Calculated properties

formula & space group & functional & remark & highest zone-center phonon [cm-1] \\
\hline
Y$_3$FeIn & Pm$\bar{3}$m & DFT-r2SCAN & without LO-TO splitting & 168 \\